Calculations on Cs2Se3S2 (C2/m) with r²SCAN+rVV10 yield an average Bader volume of Cs of 39.2 Å^3, an average Bader volume of Se of 32.9 Å^3 and an average Bader volume of S of 31.5 Å^3.